Simulation summary

crystal, space group, system, theory, remark, result
BaCa2Au2, I4/mmm, "Cd substituting for Au, 1 in 10", vdW-DF2, doubtful: it includes the strain energy of another functional's geometry, energy of substitution 1.36 eV
Ba5Al5P, P-6m2, "Sr substituting for Ba (9-fold site), 1 in 15", DFT-r2SCAN, -, energy of substitution 0.21 eV
Al2 Ga2 N1 P3, Cm, "(010) facet, 9.1 Å film", r2SCAN+SOC, -, electron affinity 4.21 eV
Mo2 Ta3 W1, P4/mmm, "(101) facet, 9.1 Å film", r2SCAN+SOC, -, vacuum work function 3.82 eV